Compound, Functional, Remark, Result
I-42d AgInS2(101) on I4/mmm PbF4(001), r2SCAN+rVV10, -, work of separation 1.38 J m⁻²; shortest nearest-neighbour distance across the interface 2.01 angstrom; interfacial dipole energy -2.60 eV
tetragonal ZrS(001)/trigonal CaSb2O6(10-12), r2SCAN+rVV10, this method failed a lab check: work of separation, work of separation 1.94 J m⁻²
cubic CdTe(110)/cubic Si(110), r2SCAN+rVV10, -, work of separation 1.30 J m⁻²; shortest nearest-neighbour distance across the interface 2.48 angstrom; interfacial dipole energy -0.691 eV
"cubic Rb2O(110)/cubic Ca3SnO(110), lattice match 3", r2SCAN+rVV10, -, work of separation 1.10 J m⁻²; shortest nearest-neighbour distance across the interface 2.16 angstrom; interfacial dipole energy -1.54 eV
cubic Lu2O3(110)/cubic GaAs(110), r2SCAN+rVV10, -, work of separation 0.701 J m⁻²; shortest nearest-neighbour distance across the interface 1.88 angstrom; interfacial dipole energy -1.20 eV
Pna21 BeSiN2(010) on I-42m Cu2ZnGeSe4(101), r2SCAN+rVV10, -, work of separation 1.10 J m⁻²; shortest nearest-neighbour distance across the interface 1.93 angstrom; interfacial dipole energy -0.565 eV
"tetragonal Mo5Si3(110)/tetragonal ZrH2(101), lattice match 4", r2SCAN+rVV10, -, work of separation 2.98 J m⁻²; shortest nearest-neighbour distance across the interface 1.90 angstrom; contact potential difference (CPD) 0.772 eV
tetragonal ZrAl3(001)/cubic NbN(100), r2SCAN+rVV10, -, work of separation 2.18 J m⁻²; shortest nearest-neighbour distance across the interface 2.00 angstrom; contact potential difference (CPD) 1.00 eV